DFT results

According to r²SCAN, aluminium arsenide [F-43m, No. 216] (compression ∥ [100], all other σij = 0) has a volume change (at 12% compressive strain) of -4.0 %, a volume change (at 14% compressive strain) of -4.7 %, a volume change (at 16% compressive strain) of -5.4 %, a volume change (at 18% compressive strain) of -6.2 %, a volume change (at 20% compressive strain) of -7.1 % and a volume change (at 22% compressive strain) of -8.0 %.
According to r²SCAN, InAs [F-43m] (in tension along [221], other stresses relaxed) has a volume change (at 1% tensile strain) of 0.5 %, a volume change (at 2.5% tensile strain) of 1.2 %, a volume change (at 5% tensile strain) of 2.4 %, a volume change (at 7.5% tensile strain) of 3.7 %, a volume change (at 10% tensile strain) of 4.8 % and a volume change (at 12.5% tensile strain) of 5.9 %.
According to r²SCAN, silicon(IV) oxide [P4_12_12, No. 92] (low-cristobalite structure, pulled along [100], all other stress components zero) has a volume change (at 17.5% tensile strain) of 11.5 %, a volume change (at 20% tensile strain) of 11.8 %, a volume change (at 22.5% tensile strain) of 12.0 %, a volume change (at 25% tensile strain) of 12.1 %, a volume change (at 27.5% tensile strain) of 12.3 % and a volume change (at 30% tensile strain) of 12.4 %.
According to r²SCAN, boron monoarsenide [F-43m, No. 216] (tensile loading in the [221] direction, uniaxial stress state) has a volume change (at 1% tensile strain) of 0.8 %, a volume change (at 2.5% tensile strain) of 2.0 %, a volume change (at 5% tensile strain) of 4.0 %, a volume change (at 7.5% tensile strain) of 6.1 %, a volume change (at 10% tensile strain) of 8.1 % and a volume change (at 12.5% tensile strain) of 10.2 %.
At the r²SCAN level, nickel monogermanide [Pnma, No. 62] (structure type MnP, lattice parameters b < a < c, [010] tensile test under uniaxial stress conditions) shows a volume change (at 11.2% tensile strain) of 3.3 %, a volume change (at 11.9% tensile strain) of 3.4 %, a volume change (at 12.2% tensile strain) of 3.8 % and a volume change (at 12.5% tensile strain) of 5.7 %.
According to r²SCAN, cobalt disilicide [Fm-3m, No. 225] (cubic fluorite, shear plane (110), shear direction [1-10], all other σij = 0) (remark: past the first instability in r2SCAN) has a volume change (at 42% shear strain) of 4.9 %, a volume change (at 45.5% shear strain) of 5.9 %, a volume change (at 49% shear strain) of 6.9 %, a volume change (at 50.5% shear strain) of 7.5 %, a volume change (at 52.5% shear strain) of 8.2 % and a volume change (at 56% shear strain) of 9.5 %.
According to r²SCAN, PdSi [Pnma] (MnP-type structure, axes b < a < c, in tension along [010], other stresses relaxed) (remark: past the first instability in r2SCAN) has a volume change (at 15% tensile strain) of 3.5 %, a volume change (at 17.5% tensile strain) of 3.8 %, a volume change (at 20% tensile strain) of 3.5 %, a volume change (at 21.2% tensile strain) of 3.3 % and a volume change (at 22.5% tensile strain) of 2.9 %.
At the r²SCAN level, tantalum(III) nitride [P-62m, No. 189] (ε phase, tension parallel to [0001] under uniaxial-stress conditions) shows a volume change (at 15% tensile strain) of 8.5 % and a volume change (at 17.5% tensile strain) of 10.1 %.